Computed values

8-formula-unit perovskite SrZrO3 cell containing 2 Y in place of Sr and 1 vacant Sr site, cell relaxed to zero stress, most favorable configuration found, in space group Pm
functional: r²SCAN+rVV10
remark: not checked against measurements
max. O displacement from ideal site: 0.70 Å

BaZrO3 perovskite with 1 Zn on Zr sites and 1 oxygen vacancy per 8 f.u., lowest-energy configuration in the search, zero-stress geometry, symmetry Cm
functional: r²SCAN+rVV10
remark: not checked against measurements; its symmetry isn't settled
max. O displacement from ideal site: 0.18 Å